DFT results

DFT-PBE run on AlGaSb2(11-20) surface (space group #160), 11.0 Å thin film finished: E_surf = 0.51 J/m^2
MACE-MPA-0 (machine-learned potential) run on CdMgTe2(110) surface (space group #122), 4.6 Å thin film finished: E_surf = 0.21 J/m^2